{"compound": "Sn₃Si₃N₈", "space_group": "P6̄", "system": "neutral N vacancy (VN) (next to 1 Si), 28 atoms per supercell", "method": "HSE06 hybrid DFT", "remark": "doubtful", "M_tot per cell [Bohr magnetons]": 0.250, "maximum site-projected spin moment [Bohr magnetons]": 0.075}
{"compound": "Ba₂ZrSnO₆", "space_group": "I4/m", "system": "neutral Cu interstitial (Cuᵢ), 30 atoms per supercell", "method": "DFT (PBE)", "remark": "doubtful", "M_tot per cell [Bohr magnetons]": 0.114, "maximum site-projected spin moment [Bohr magnetons]": 0.029}
{"compound": "TiPtSi", "space_group": "Pnma", "system": "Si-site As (AsSi), dopant: As, 25%", "method": "SCAN", "remark": "doubtful", "M_tot per cell [Bohr magnetons]": 0.000, "maximum site-projected spin moment [Bohr magnetons]": 0.000}
{"compound": "CdSiMoO₆", "space_group": "P312", "system": "neutral O vacancy (VO), 27 atoms per supercell", "method": "DFT (PBEsol)", "M_tot per cell [Bohr magnetons]": 2, "maximum site-projected spin moment [Bohr magnetons]": 0.698}
{"compound": "LuScSi₂O₇", "space_group": "C2", "system": "neutral interstitial Lu (Luᵢ), 33 atoms per supercell", "method": "AM05", "M_tot per cell [Bohr magnetons]": 0.998, "maximum site-projected spin moment [Bohr magnetons]": 0.227}
{"compound": "Al6PAs3Sb2", "space_group": "P1", "system": "S substituting for As (site 3 of 3), 1 in 6", "method": "DFT (PBEsol)", "remark": "doubtful", "M_tot per cell [Bohr magnetons]": 0.002, "maximum site-projected spin moment [Bohr magnetons]": 0.001}
{"compound": "cotunnite (PbCl₂)", "system": "neutral Cl vacancy (VCl) (4-fold site), 24 atoms per supercell", "method": "PW91", "M_tot per cell [Bohr magnetons]": 1, "maximum site-projected spin moment [Bohr magnetons]": 0.167}
{"compound": "HfZrO₄", "space_group": "P4̄m2", "system": "neutral Zr vacancy (VZr), 24-atom supercell at -0.75% (001) epitaxial strain", "method": "DFT-LDA", "M_tot per cell [Bohr magnetons]": 4, "maximum site-projected spin moment [Bohr magnetons]": 0.359}
{"compound": "C-type Gd₂O₃", "system": "neutral Li interstitial (Liᵢ), 40 atoms per supercell", "method": "r2SCAN meta-GGA", "remark": "doubtful", "M_tot per cell [Bohr magnetons]": 112, "maximum site-projected spin moment [Bohr magnetons]": 6.865}
{"compound": "WMoS₄", "space_group": "P6̄m2", "system": "neutral Mo vacancy (VMo), 24 atoms per supercell", "method": "DFT (PBE)", "M_tot per cell [Bohr magnetons]": 0.000, "maximum site-projected spin moment [Bohr magnetons]": 0.000}
{"compound": "In₃GaSe₃S", "space_group": "P3m1", "system": "S-site As (AsS), 1 out of 4", "method": "PBE+D4", "remark": "doubtful: the moment doesn't fit the electron count, so bands are partly filled on this k-mesh", "M_tot per cell [Bohr magnetons]": 0.551, "maximum site-projected spin moment [Bohr magnetons]": 0.122}
{"compound": "MgCdZn₄O₆", "space_group": "P3m1", "system": "neutral Zn vacancy (VZn) (site 3 of 4), 36 atoms per supercell", "method": "DFT (PBEsol)", "remark": "doubtful: the moment doesn't fit the electron count, so bands are partly filled on this k-mesh", "M_tot per cell [Bohr magnetons]": 1.756, "maximum site-projected spin moment [Bohr magnetons]": 0.389}
{"compound": "YScInN₃", "space_group": "P3m1", "system": "neutral Y vacancy (VY), 24 atoms per supercell", "method": "MS2", "M_tot per cell [Bohr magnetons]": 3, "maximum site-projected spin moment [Bohr magnetons]": 0.353}
{"compound": "Cu2GaAlS4", "space_group": "I-4", "system": "Hg substituting for Al, 1 in 4", "method": "DFT (PBE)", "remark": "doubtful", "M_tot per cell [Bohr magnetons]": 0.120, "maximum site-projected spin moment [Bohr magnetons]": 0.016}
{"compound": "Hf₂ZrS₅Se", "space_group": "P3m1", "system": "Se-site Cl (ClSe), 1 out of 4", "method": "r²SCAN+D3(BJ)", "remark": "doubtful", "M_tot per cell [Bohr magnetons]": 0.323, "maximum site-projected spin moment [Bohr magnetons]": 0.028}
{"compound": "InAlO3", "space_group": "R32", "system": "Pb substituting for In, 1 in 8", "method": "optB88-vdW", "M_tot per cell [Bohr magnetons]": 0.926, "maximum site-projected spin moment [Bohr magnetons]": 0.213}